Simulation summary

## tetragonal Ga₂Ca₂NaN₂F (P4/nmm)
r2SCAN results
bulk modulus B_0: 75 GPa

## tetragonal SnNi₂Sc₂Te (P4̄m2)
r2SCAN+rVV10 results
bulk modulus B_0: 110 GPa

## monoclinic Mn₂Co₂BaO₈ (C2/m)
r2SCAN+U results
bulk modulus B_0: 99 GPa

## hexagonal ZnMg₂N₂ (P6₃/mmc)
r2SCAN results
bulk modulus B_0: 130 GPa

## 15R-ZnS
r2SCAN results
bulk modulus B_0: 78 GPa
observed: ZnS (cubic, F-43m): bulk modulus = 78 GPa (polycrystal, 293 K, isotropic average from single-crystal data)

## hexagonal Laves phase Be₂Mo
PBEsol results
bulk modulus B_0: 207 GPa

## rhombohedral NiZrB₂O₆ (R3̄)
r2SCAN+U results
bulk modulus B_0: 171 GPa

## triclinic Tc₂Mo₄SnSe₈ (P1̄)
r2SCAN+rVV10 results
bulk modulus B_0: 74 GPa

## trigonal Ge₂As₂Se₅ (P3̄m1)
r2SCAN+D4 results
bulk modulus B_0: 42 GPa

## monoclinic Zn₃CdSe₄ (C2)
r2SCAN+rVV10 results
bulk modulus B_0: 64 GPa

## Ti4RuOs3 (R-3m)
r2SCAN results
bulk modulus B_0: 254 GPa

## monoclinic Ta₄Cu₂O₁₁ (C2/c)
r2SCAN+U results
bulk modulus B_0: 197 GPa

## rhombohedral Be₂Ni (R3m)
r2SCAN results
bulk modulus B_0: 164 GPa

## RhBi2 (Fm-3m)
r2SCAN+D3 results
bulk modulus B_0: 101 GPa

## orthorhombic SnGeTe₂ (Pmc2₁)
r2SCAN+rVV10 results
bulk modulus B_0: 25 GPa

## monoclinic Ti₇O₉N₂ (C2/m)
r2SCAN results
bulk modulus B_0: 202 GPa